First-principles data

With r2SCAN, we obtain for interstitial H in amorphous In-Ta oxide (In:Ta = 5:1) (charge -1, with H bonded to In at 1.76 Å, In at 2.08 Å, and 2.42 Å from the nearest O) (remark: a learned potential made the glass; this method's wavenumbers just missed their lab check) a highest harmonic vibrational frequency of H of 1753 cm⁻¹ and a net charge on H by Bader partitioning of -0.43 e.
With PBEsol, we obtain for the band of the Hf-O stretch of O bonded to Ga and Hf (mixed with the Ga-O stretch of O bonded to Ga and Hf; one mode per cell) at the reacting site after the step O-H* + HfCl4 → O-HfCl3* + HCl on amorphous InGaZnO₄ with a surface OH density of 6.9 nm⁻² (1.2 nm² cell) (remark: not checked against measurements; one small patch, and a learned potential made the glass; the product may have lower forms) an out-of-plane IR intensity per cell of 39 km/mol.
With LAK on r2SCAN geometries, we obtain for cubic SrTiO3 (Pm-3m) with Y on 6.25% of the Sr sites (1.0×10²¹ cm⁻³) (periodic array of neutral dopants, at the undoped r2SCAN lattice, no spin-orbit coupling) (remark: not checked against measurements; forms that distort the whole host were lower) a change in VBM energy due to doping, with the host atom cores as reference of -0.043 eV, an unfolded spectral weight of the valence band maximum of 99 %, a fraction of the valence band edge state on yttrium of 0.1 %, a ΔEC on doping (host-core aligned) of 0.061 eV, an unfolded spectral weight of the conduction band minimum of 100 % and a proportion of the CBM wavefunction residing on Y of 0.5 %.
Calculations on a Ga atom (bonded to 4 O at 1.80 to 1.89 Å) (the lower in coupling of 2 such) in amorphous In-Ga oxide (In:Ga = 2:1) (defect-free, quenched sample 6) with r2SCAN with semicore states (remark: such values missed their lab check; a learned potential made the glass) yield a ⁷¹Ga quadrupolar coupling constant C_Q of 18.1 MHz.
With r2SCAN, we obtain for cleavage fracture on a (111) plane decorated with S_Cu substitutional defects in Cu (Fm3̄m) (18.09 S per nm² or 1 per primitive cell of the plane, neutral cell, cut between atomic planes 2.06 Å apart) an unrelaxed separation energy at an opening displacement of 0.25 Å of 0.158 J m-2, an unrelaxed separation energy at an opening displacement of 0.35 Å of 0.252 J m-2, an unrelaxed separation energy at an opening displacement of 0.45 Å of 0.348 J m-2, an unrelaxed separation energy at an opening displacement of 0.65 Å of 0.524 J m-2, an unrelaxed separation energy at an opening displacement of 0.9 Å of 0.702 J m-2 and an unrelaxed separation energy at an opening displacement of 1.4 Å of 0.935 J m-2.
With HSE06, we obtain for a vacant In site neighboring a Se dopant on a P site in zinc-blende InP (charge -1, spin 1/2, about Cs symmetry, nucleus: P with 4 In at 2.56 to 2.57 Å, 4.05 Å from the atom with the most spin) (remark: the isotropic part lacks core polarization) a ³¹P isotropic hyperfine interaction a_iso of 31.1 MHz and a ³¹P anisotropic hyperfine coupling constant b (A∥ = a + 2b) of 14.3 MHz.
With HSE06 ΔSCF on r2SCAN+rVV10 geometries, we obtain for an O atom (in C3H9O4Si; bonded to O and C) of the adsorbed product of the step O-SiHMe(OEt)* + O3 → O-SiH(OEt)(OOOMe)* (earlier: SiHMe(OEt)2 binds at O-H and loses OEt as EtOH) on OH-terminated α-cristobalite SiO₂(101) bearing 4.9 single Si–OH groups per square nanometer (coverage 0.61 per nm²) (remark: not checked against measurements; the product may have lower forms; less sure, as electrons probably drifted into a level that the hole pulls down) an O 1s core-level shift (CLS) from O bonded to O in the free O₃ molecule of -2.03 eV.
With r2SCAN, we obtain for Si at a substitutional site neighboring P at a substitutional site in diamond-cubic Ge (at the measured lattice, charge +1, C3v symmetry, local vibrational mode: the highest of 3, shared by the defect's Si and P) a fraction of the mode's kinetic energy localized on the defect's Si atom of 0.51, a fraction of the mode's kinetic energy localized on the defect's P atom of 0.45 and an angular deviation from ⟨111⟩ of the motion of the silicon atom in the defect of 1 deg.
Calculations on the ligand transfer F* + Sn(acac)2 → acac* + SnF(acac), which hands acac to a top Sc atom (originally bonded to 5 F) on 5-coordinated surface site of ScF₃ (100) (1.62 nm² cell) with ωB97M-V//r2SCAN+rVV10 (remark: not checked against measurements) yield an E(adsorbed products) − E(separated reactants) of -1.94 eV and an energy of the separated products relative to the separated reactants, in the most stable surface configuration found of -1.14 eV.
Calculations on diffusion of interstitial Sn in theta-Al₂O₃ (C2/m) (path: the lowest for long-range travel along one line, charge 0) with r2SCAN (remark: a rival form or path lies close; not checked against measurements) yield a migration volume (positive if pressure raises the barrier) of 3.1 Å3, a slope of migration energy vs. tensile biaxial strain in the (001) plane of 3 meV/% and a strain coefficient of the migration energy under uniaxial tension along [100] of -29 meV/%.
Calculations on diffusion of the pair of substitutional Cl and a vacancy on Si sites along the (131) twin boundary in C54 TiSi2 (with a the shortest axis and c the longest) with r2SCAN (remark: not checked against measurements) yield an energy barrier to migration along [101̄] of 2.01 eV, a migration barrier in the plane, perpendicular to [101̄] of 2.45 eV, a lowest-direction migration energy relative to bulk of 0.85 eV and a migration barrier in the easiest direction minus the bulk's, plus the segregation energy of -0.66 eV.
With r2SCAN on HSE06 geometries, we obtain for a N dopant on an O site neighboring a Cu dopant on a Zn site in wurtzite ZnO (P6₃mc) (charge +3, spin 1/2, about Cs symmetry, nucleus: O with 4 Zn at 1.89 to 1.99 Å, 4.05 Å from the atom with the most spin) (remark: may be spin-contaminated; in a test radical the isotropic part was over 25% off the all-electron value) a ¹⁷O isotropic hyperfine coupling constant of -0.94 MHz and an anisotropic part b of the ¹⁷O hyperfine interaction (A∥ = a_iso + 2b) of -0.47 MHz.
With r2SCAN, we obtain for layered hexagonal (held flat) AlN with Ca on 8.33% of the cation sites and Hf on 8.33% of the cation sites (clamped to the wurtzite phase's (0001) plane at +2% biaxial strain, one quasi-random Al40Ca4Hf4N48 cell) (remark: not checked against measurements) a unit-cell dimension a of 3.271 Å and a unit-cell edge c of 4.450 Å.
Calculations on the Langmuir–Hinshelwood step MoCl₄* + Al* → MoCl₃* + AlCl* on the (321) surface of Mo precovered with 5.4 Al per nm² (1.11 nm² cell) with r2SCAN+rVV10//rev-vdW-DF2 (remark: the same calculation in rev-vdW-DF2 missed its lab check on clean surfaces' barriers; it may split as it lands; only an estimate, as no saddle converged) yield an activation energy Ea (reference: reactants adsorbed separately) of 0.74 eV.
With TASK on r2SCAN geometries, we obtain for GaP (F-43m) with Si on 1.56% of the Ga sites (3.9×10²⁰ cm⁻³) (periodic array of neutral dopants, at the undoped r2SCAN lattice, no spin-orbit coupling) (remark: not checked against measurements) a change in VBM energy due to doping, with the host atom cores as reference of -0.024 eV, an unfolded spectral weight of the valence band maximum of 99 %, a fraction of the valence band edge state on silicon of 0.1 %, a ΔEC on doping (host-core aligned) of -0.087 eV, an unfolded spectral weight of the conduction band minimum of 90 % and a proportion of the CBM wavefunction residing on Si of 3.5 %.
Calculations on a short-circuited TaC(111)/Al₀.₇₅Y₀.₂₅N(0001)/TaC(111) capacitor with a wurtzite film and Ta-terminated electrodes (8 cation planes thick, ordered alloy with zigzag chains of the rarer cation, rock-salt TaC strained to fit the film, abrupt single-domain model) with spin-polarized r2SCAN+rVV10 on geometries relaxed without spin (remark: the same calculation in HSE06 missed its lab check; the electrode is strained by up to 6.2%) yield an electron barrier height for polarization directed away from the interface of 0.89 eV, a Φn (P pointing toward the interface) of 1.23 eV, a Φp (P pointing away from the interface) of 2.40 eV and a p-type SBH (polarization into the interface) of 2.07 eV.
With LDA, we obtain for oxygen-deficient, lanthanum-doped HfO₂ in the polar Pca21 structure (compensating vacancies on 1.56% of O sites, dopants on 6.25% of cation sites and filling adjacent cation layers one by one along the c axis) (stress-free, Hf30La2O63 cell, single domain, axis 1 the long one and 3 along the polarization as counted from fluorite) (remark: not checked against measurements) an elastic constant C44 of 89 GPa, an elastic constant C55 of 92 GPa and an elastic constant C66 of 126 GPa.
With PBEsol on rescaled r2SCAN geometries, we obtain for an extra Ar atom in amorphous Ti37Al27C36 (in one cell, at the highest saddle of the easiest endless path, with nearby atoms Ti 2.30, C 2.48, Al 2.56, Ti 2.63 Å away, without zero-point energy) (remark: not checked against measurements; a site's energy may be too low, if the glass itself settled; a saddle's energy may be too low, if the glass itself settled; a most stable site has a host atom moved to another place, and a lower one may have been missed; an unconverged hop may be higher; for H in metallic glasses such barriers are mostly above the measured ones; a learned potential made the glass) a diffusion activation energy ED of 3.11 eV.
Calculations on 3C-SiC (F-43m) with Pb on 3.12% of the C sites (1.5×10²¹ cm⁻³) (periodic array of neutral dopants, at the undoped r2SCAN lattice, no spin-orbit coupling) with LAK on r2SCAN geometries (remark: not checked against measurements) yield a zone-folding-corrected conduction-band group velocity relative to the undoped band's, at the Fermi level that one electron per dopant would give of 1.04, a spectral weight of the unfolded conduction band at the level corresponding to one electron per dopant of 72 %, a contribution of lead orbitals to the conduction band at the hypothetical Fermi surface for one electron per dopant of 6.3 % and a contribution of the replaced host atom to the conduction band before doping, at the Fermi level for one electron per dopant of 0.8 %.
Calculations on an O atom (neighbours Zn at 1.99 Å (which has 4 O), In at 2.07 Å (6 O), In at 2.11 Å (6 O), In at 2.61 Å (5 O); 2.44 Å from the defect) at interstitial H (charge -1; as H on metal; nearest metals In at 1.8 Å, In at 1.9 Å, Zn at 3.0 Å, In at 3.2 Å and Ga at 3.2 Å) in amorphous InGaZnO_x (In/Ga/Zn molar ratio 3/2/1) with r2SCAN (remark: not checked against measurements; a learned potential made the glass; usually not the lowest form at this charge; includes a lasting rearrangement of the glass; without the cell's charged background, about 0.2 eV higher per unit of positive charge; with the core hole its sign may differ) yield an initial-state O 1s binding energy relative to the average for oxygen in the defect-free film of 0.03 eV and an initial-state oxygen 1s core-electron binding energy minus that of the same atom without the defect of -0.39 eV.
With HSE06, we obtain for interstitial oxygen near the interface between amorphous HfO₂ and the underlying amorphous SiO₂ (5.0 Å into the amorphous SiO2 from interface 1, bonded to 1 O + 1 Si at charge 0, bonded to 2 Si at charge -2) (remark: one site in one model; this method missed its lab check) a U_eff (q = -1) of -0.03 eV.
With r2SCAN+rVV10, we obtain for a free-standing (101) film of 8 cation layers cut from polar orthorhombic (Pca21) ZrO2 (polar axis c, with 1 × (F⁻ added on the positive face and H⁺ added on the negative face) per 37 Å² cell) (remark: not checked against measurements; the bare film is only metastable) a HF adsorption energy per pair of charges placed on the faces, relative to the clean slab (negative if exothermic) of -3.938 eV.
Calculations on interstitial H in amorphous Sn-Zn oxide (Sn:Zn = 1:2) (154-atom sample no. 6) with HISS (remark: a learned potential made the glass; not checked against measurements) yield a charge transition level ε(+1/-1) below the CBM using the lowest-energy site of each charge state (-1 state restricted to the hydride) of -0.34 eV and an energy separation EC − ET for the +1/-1 transition between the lowest-energy sites of the two charge states of -0.22 eV.
Calculations on a vacant Ga site neighboring a Zr dopant on a Ga site in monoclinic Ga₂O₃ (on the Ga site with 4 O neighbours at a mean 1.84 Å and the Ga site with 6 O neighbours at a mean 2.00 Å, net spin 1 μB at charge -1 and 0 μB at charge -2, in a metastable form at charge -1 and -2) with HISS (remark: one charge is never the lowest (negative U)) yield a total mass-weighted distortion ΔQ (-1/-2) of 2.51 amu^½ Å and a largest atomic displacement between the -1 and -2 charge states of 0.18 Å.
Calculations on one Fe adatom at the A step of Au(111), the step with a square microfacet with RPBE (remark: the same calculation in r2SCAN+rVV10 missed its lab check on barriers; the adatom is metastable, as it's lower once it enters or rearranges the surface) yield a terrace hopping barrier, upper terrace of 0.119 eV, a step-edge diffusion barrier (hopping along the step's foot) of 0.536 eV, a barrier for adatom descent by rolling over the step edge, from the upper-edge site of 0.456 eV, an excess energy of the hop-down transition state over the terrace-hop transition state of 0.290 eV, a step-descent barrier by exchange, from the upper step edge of 0.003 eV and a Schwoebel barrier for exchange at the step edge (descent saddle less terrace saddle) of -0.163 eV.
Calculations on interstitial O neighboring a Zr dopant on a Hf site in ferroelectric orthorhombic HfO₂ (charge -1, spin 1/2, about C1 symmetry, nucleus: O with 1 O at 2.00 Å, 2 Hf at 2.06 to 2.07 Å and 1 Zr at 2.32 Å, part of the defect, 2.0 Å from the atom with the most spin) with PBEsol on HSE06 geometries (remark: this charge is never the stable one; the electron may be partly the host's own) yield a ¹⁷O isotropic hyperfine coupling constant of -66.3 MHz, an anisotropic part b of the ¹⁷O hyperfine interaction (A∥ = a_iso + 2b) of -56.2 MHz, an e²qQ/h for ¹⁷O of -5.97 MHz and an integrated spin magnetization in the atom's Voronoi volume of 0.354 electrons.
Calculations on the reaction Ni(PF₃)* → Ni* + PF₃* on Al-terminated Ni₂Al₃(101̄1) with harmonic transition-state theory on rev-vdW-DF2 (remark: this method missed its lab check on barriers; an adsorbate has partly split; the barrier may be too low, as DFT didn't follow the whole path; an earlier saddle may be higher) yield a common logarithm of the rate constant of the back reaction in s⁻¹ per site, at 300 °C and unit coverages of 2.7.
Calculations on interstitial Ni in ordered AlSb₀.₁₂₅As₀.₈₇₅ (F4̄3m) (an ordered alloy) with DD-RSH-CAM (remark: this charge state isn't settled) yield a r_min(Ni–Al), charge state q = +2 of 2.68 Å and a r_min(Ni–As), charge state q = +1 of 2.39 Å.
With r2SCAN+rVV10//rev-vdW-DF2, we obtain for atomic C on Al(CH₃)-precovered (6.6 nm⁻²) Al/Co-terminated CoAl(110) (0.91 nm² cell) (remark: the same calculation in rev-vdW-DF2 missed its lab check on clean surfaces; the slab's lower magnetic state isn't used) a formation energy referenced to gas-phase CH₄ and H₂ of 2.04 eV and an adsorption energy relative to that on the clean surface (positive = destabilized) of 0.54 eV.
Calculations on a vacant Al site neighboring interstitial O in YAl₃ (P6₃/mmc) (in a hole beside the vacant site) with RPBE + defect scattering theory (remark: not checked against measurements) yield a Tr(Δρ0)/(3c) (c → 0) of 64.4 μΩ cm per at.%.
With RPBE//r2SCAN+rVV10, we obtain for the etch step (*N)2(*NH)SiF + HF(g) + HF(g) → (*N)2SiF2···*NH2 + HF(g) (HF adding across the Si-N back bond (to *NH), with a second HF as the proton's relay) on amorphous Si3N4 with 4.3 F and 4.3 NH per nm² (at the Si that starts bonded to F at 1.59, N at 1.69, N at 1.80 and N at 1.84 Å, 1.16 nm² cell) (remark: not checked against measurements; its edge-sharing tetrahedra may be unusually reactive; one patch of a glass that a learned potential made; one site of one small amorphous model; other bonds change too; the surface is metastable, as it has a lower form) a ΔE_rxn with reactants and products at infinite separation of -2.61 eV.
With r2SCAN, we obtain for Ta on Pt's site in PtAl2 (Fm-3m) (remark: not checked against measurements) a solution energy of Ta relative to bulk Ta and bulk Pt of 5.25 eV.